Task: estimate the r2SCAN+rVV10 result for the reaction [CH3O3S]* + Ru(tmm)(CO)3 → [CH3O3S]Ru(tmm)(CO)2* + CO (Ru(tmm)(CO)3 = tricarbonyl(trimethylenemethane)ruthenium) at a full inhibitor layer of methanesulfonic acid (bound by MeSO3H → CH3SO3* + ½ H2; 5.7 per nm²) on clean Ru(0001) surface (1.57 nm² supercell) (remark: an unconfirmed saddle).
Answer: Ru–O distance between the reacting atoms in the transition state 2.76 angstrom and Ru–C distance between the reacting atoms in the transition state 2.61 angstrom